{"compound": "platinum bismuth antimonide PtBiSb", "space_group": "P2₁3", "system": "(001)-oriented surface, slab thickness = 9.9 Å", "method": "HSE06 hybrid DFT", "remark": "doubtful: it includes the strain energy of another functional's geometry", "surface energy γ [J m⁻²]": 0.65}
{"compound": "Sr5O4", "space_group": "I4/m", "system": "(100) surface, 8.2 Å film", "method": "SevenNet-0 (machine-learned potential)", "surface energy γ [J m⁻²]": 0.21}
{"compound": "lanthanum gold zinc germanide LaAuZn₂Ge", "space_group": "I4mm", "system": "(100)-oriented surface, slab thickness = 8.5 Å", "method": "AM05", "remark": "doubtful: it includes the strain energy of another functional's geometry", "surface energy γ [J m⁻²]": 1.35}
{"compound": "Mg2Sc2Ag3", "space_group": "R-3m", "system": "(0001) surface, 14.2 Å film", "method": "PET-OMat-S (machine-learned potential)", "surface energy γ [J m⁻²]": 0.68}
{"compound": "ScPdP", "space_group": "Pnma", "system": "(010) surface, 7.6 Å film", "method": "BLYP", "remark": "doubtful: it includes the strain energy of another functional's geometry", "surface energy γ [J m⁻²]": 1.19}
{"compound": "barium nickel ruthenium germanide BaNiRuGe₂", "space_group": "I4̄m2", "system": "(100)-oriented surface, slab thickness = 8.1 Å", "method": "HSE06 hybrid DFT", "remark": "doubtful: it includes the strain energy of another functional's geometry", "surface energy γ [J m⁻²]": 1.12}
{"compound": "palladium thallium chloride PdTl₂Cl₆", "space_group": "Fm3̄m", "system": "(111)-oriented surface, slab thickness = 11.2 Å", "method": "HSE06 hybrid DFT", "surface energy γ [J m⁻²]": 0.05}
{"compound": "Mn₂AsSb(112̄0)", "space_group": "P6̄m2", "system": "slab thickness = 5.6 Å", "method": "MACE-MPA-0 (machine-learned potential)", "surface energy γ [J m⁻²]": 0.97}
{"compound": "cesium nickel telluride Cs₂Ni₃Te₄", "space_group": "Fmmm", "system": "(110)-oriented surface, slab thickness = 8.5 Å", "method": "DFT (PBEsol)", "surface energy γ [J m⁻²]": 0.58}
{"compound": "intermetallic CoNi₄Cu₃(112̄0)", "space_group": "P3m1", "system": "slab thickness = 3.7 Å", "method": "EAM (force field)", "surface energy γ [J m⁻²]": 1.95}
{"compound": "potassium beryllium phosphide K₄BeP₂", "space_group": "R3̄m", "system": "(112̄0)-oriented surface, slab thickness = 13.8 Å", "method": "r²SCAN+D3(BJ)-ATM", "surface energy γ [J m⁻²]": 0.44}
{"compound": "mercury zinc telluride HgZn₃Te₄", "space_group": "Cm", "system": "(010)-oriented surface, slab thickness = 4.4 Å", "method": "PBEsol+D3(BJ)", "remark": "doubtful: it includes the strain energy of another functional's geometry", "surface energy γ [J m⁻²]": 0.49}